| Formula | Space group | Method | Cohesive energy E_coh [eV/atom] |
|---|---|---|---|
| CsNO3 | P31 | r2SCAN meta-GGA | 3.85 |
| CsCl-type AgY | - | r2SCAN meta-GGA | 3.83 |